Calculated properties

crystal	symmetry	functional	remark	result
ReAl2	P63/mmc	DFT (PBEsol)	without LO-TO splitting	top zone-centre optical mode 440 cm^-1
tetragonal RuTaGe	No. 129	PET-MAD-S 1.6 (machine-learned potential)	-	frequency of the lowest Γ-point optical mode (negative values denote imaginary frequencies) 95.06 cm^-1